DFT results

At the r²SCAN+rVV10 shifted to the HSE06 gap level, C$_4$H$_8$Cl$_2$NpO$_3$ [C2/c] shows a refractive index along a* (λ = 589 nm) of 1.74, a refractive index at 589 nm for light polarized along b of 1.79 and a refractive index n$_c$ at 589 nm of 1.81. According to r²SCAN+U shifted to the HSE06 gap, CoGeO3 [R-3] has an ordinary refractive index at 589 nm of 2.02 and a refractive index n$_c$ at 589 nm of 2.00. At the r²SCAN+rVV10 shifted to the HSE06 gap level, Rb$_4$Y$_3$NpS$_8$ [R$\bar{3}$m] shows an ordinary refractive index at 589 nm of 2.52 and a refractive index n$_c$ at 589 nm of 2.14. According to r²SCAN+rVV10 shifted to the HSE06 gap, K$_2$GaSb$_2$ [Pnma] has a refractive index along the a axis at 589 nm of 4.74, a refractive index at 589 nm for light polarized along b of 2.50 and a refractive index n$_c$ at 589 nm of 3.36. At the r²SCAN+U+rVV10 shifted to the HSE06 gap level, CsTlV$_2$Br$_8$ [R$\bar{3}$] shows an ordinary refractive index at 589 nm of 1.96 and a refractive index n$_c$ at 589 nm of 1.94. According to r²SCAN+rVV10 shifted to the HSE06 gap, Rb$_2$P$_3$ [Fmmm] has a refractive index along the a axis at 589 nm of 3.40, a refractive index at 589 nm for light polarized along b of 2.30 and a refractive index n$_c$ at 589 nm of 3.87. At the r²SCAN shifted to the HSE06 gap level, Ra3HgTa2O9 [P-3m1] shows an ordinary refractive index at 589 nm of 2.15 and a refractive index n$_c$ at 589 nm of 2.14. According to r²SCAN+rVV10 shifted to the HSE06 gap, Tl2MgCl3F [Immm] has a refractive index along the a axis at 589 nm of 2.09, a refractive index at 589 nm for light polarized along b of 2.11 and a refractive index n$_c$ at 589 nm of 2.05. According to r²SCAN+rVV10 shifted to the HSE06 gap, Cs$_2$SnO$_2$ [P2$_1$2$_1$2$_1$] has a refractive index along the a axis at 589 nm of 2.09, a refractive index at 589 nm for light polarized along b of 2.15 and a refractive index n$_c$ at 589 nm of 2.06. At the r²SCAN+rVV10 shifted to the HSE06 gap level, K$_2$BaCdBr$_6$ [R3] shows an ordinary refractive index at 589 nm of 1.78 and a refractive index n$_c$ at 589 nm of 1.76. According to r²SCAN+rVV10 shifted to the HSE06 gap, Rb2NaAlP2 [Ibam] has a refractive index along the a axis at 589 nm of 2.61, a refractive index at 589 nm for light polarized along b of 2.60 and a refractive index n$_c$ at 589 nm of 2.70. According to r²SCAN shifted to the HSE06 gap, Li$_2$Sc(HPO$_4$)(PO$_4$) [P2$_1$] has a 589 nm refractive index for polarization 28° off the c-axis of 1.64, a refractive index at 589 nm for light polarized along b of 1.64 and a 589 nm refractive index along an indicatrix axis inclined at 42° to a of 1.66. At the r²SCAN+rVV10 shifted to the HSE06 gap level, CsGeSb [P3m1] shows an ordinary refractive index at 589 nm of 4.00 and a refractive index n$_c$ at 589 nm of 3.12. At the r²SCAN+U shifted to the HSE06 gap level, MnZr$_4$(PO$_4$)$_6$ [R$\bar{3}$] shows an ordinary refractive index at 589 nm of 1.69 and a refractive index n$_c$ at 589 nm of 1.70. At the r²SCAN+rVV10 shifted to the HSE06 gap level, KAg$_2$OsCl$_8$ [P$\bar{1}$] shows a 589 nm refractive index along an indicatrix axis inclined at 33° to b of 1.35, a 589 nm refractive index for polarization 33° off the c-axis of 1.87 and a 589 nm refractive index along an indicatrix axis inclined at 10° to a of 2.09. At the r²SCAN+rVV10 shifted to the HSE06 gap level, SrTcO$_4$I [C2/m] shows a RI at 589 nm (close to the ab-plane normal) of 2.11, a refractive index at 589 nm for light polarized along b of 2.31 and a 589 nm refractive index along an indicatrix axis inclined at 9° to a of 2.36. According to r²SCAN+rVV10 shifted to the HSE06 gap, C$_{28}$H$_{32}$NiP$_2$S$_2$ [P$\bar{1}$] has a 589 nm refractive index along an indicatrix axis inclined at 45° to b of 1.77, a 589 nm refractive index along an indicatrix axis inclined at 57° to a of 1.93 and a 589 nm refractive index along an indicatrix axis inclined at 34° to a of 2.01. At the r²SCAN+rVV10 shifted to the HSE06 gap level, SrCdBiF [P4/nmm] shows an ordinary refractive index at 589 nm of 4.53 and a refractive index n$_c$ at 589 nm of 3.60. According to r²SCAN shifted to the HSE06 gap, Rb$_6$Be$_8$O$_{11}$ [P$\bar{1}$] has a 589 nm refractive index along an indicatrix axis inclined at 45° to a of 1.61, a 589 nm refractive index along an indicatrix axis inclined at 37° to b of 1.61 and a 589 nm refractive index for polarization 46° off the c-axis of 1.63. At the r²SCAN+rVV10 shifted to the HSE06 gap level, FeMoTe$_2$ [P3m1] shows an ordinary refractive index at 589 nm of 4.02 and a refractive index n$_c$ at 589 nm of 3.45. At the r²SCAN shifted to the HSE06 gap level, RbCu$_2$(SO$_4$)$_2$(OH)·H$_2$O [Cm] shows a 589 nm refractive index for polarization 24° off the c-axis of 1.62, a refractive index at 589 nm for light polarized along b of 1.67 and a 589 nm refractive index along an indicatrix axis inclined at 51° to a of 1.75. At the r²SCAN+rVV10 shifted to the HSE06 gap level, RbNaTlBi [R3m] shows an ordinary refractive index at 589 nm of 4.36 and a refractive index n$_c$ at 589 nm of 3.41. According to r²SCAN shifted to the HSE06 gap, NaSn(BF4)F2 [P1] has a 589 nm refractive index for polarization 51° off the c-axis of 1.53, a 589 nm refractive index for polarization 45° off the c-axis of 1.56 and a 589 nm refractive index along an indicatrix axis inclined at 34° to a of 1.57. According to r²SCAN+rVV10 shifted to the HSE06 gap, CeS$_2$I$_2$ [P$\bar{1}$] has a 589 nm refractive index for polarization 48° off the c-axis of 2.56, a 589 nm refractive index along an indicatrix axis inclined at 8° to b of 3.17 and a 589 nm refractive index along an indicatrix axis inclined at 43° to a of 3.12. According to r²SCAN+rVV10 shifted to the HSE06 gap, C$_{10}$H$_{10}$N$_6$ [P$\bar{1}$] has a 589 nm refractive index for polarization 35° off the c-axis of 1.70, a 589 nm refractive index along an indicatrix axis inclined at 6° to a of 1.73 and a 589 nm refractive index along an indicatrix axis inclined at 50° to b of 1.83. According to r²SCAN+rVV10 shifted to the HSE06 gap, CsHgGa2I8 [P-3] has an ordinary refractive index at 589 nm of 2.77 and a refractive index n$_c$ at 589 nm of 2.49. According to r²SCAN+U+rVV10 shifted to the HSE06 gap, Cs2MoI2Cl4 [I4/mmm] has an ordinary refractive index at 589 nm of 2.05 and a refractive index n$_c$ at 589 nm of 2.20. At the r²SCAN+U shifted to the HSE06 gap level, Ca$_2$AlMoO$_5$ [Cc] shows an index of refraction at 589 nm approximately perpendicular to the bc-plane of 1.96, a 589 nm refractive index for polarization 5° off the c-axis of 2.06 and a refractive index at 589 nm for light polarized along b of 2.07. According to r²SCAN shifted to the HSE06 gap, NaYbCu$_2$F$_8$ [I422] has an ordinary refractive index at 589 nm of 1.49 and a refractive index n$_c$ at 589 nm of 1.52. At the r²SCAN shifted to the HSE06 gap level, Hf$_2$ON$_2$ [I4/mmm] shows an ordinary refractive index at 589 nm of 2.37 and a refractive index n$_c$ at 589 nm of 2.05. At the r²SCAN+rVV10 shifted to the HSE06 gap level, Na3Ti2VTe6 [C2/m] shows an index of refraction at 589 nm approximately perpendicular to the bc-plane of 3.03, a refractive index at 589 nm for light polarized along b of 3.01 and a 589 nm refractive index for polarization 7° off the c-axis of 3.32. According to r²SCAN+U shifted to the HSE06 gap, ordered Ba$_{0.25}$Sr$_{0.75}$MoO$_3$ [P4/nmm] has an ordinary refractive index at 589 nm of 3.00 and a refractive index n$_c$ at 589 nm of 2.36.